Computed values

PBEsol gives the (010) surface of PdNiGe2 (Pmc21) (12.0 Å film) an E_surf of 1.7 J m⁻².